Calculated properties

DFT-r2SCAN run on RhSiTe (P21/c) finished: modulus of rigidity = 79.0 GPa, Young's modulus E = 196 GPa, Poisson coefficient = 0.24, D_calc = 7.43 g cm⁻³, bulk modulus = 124 GPa, universal anisotropy = 0.47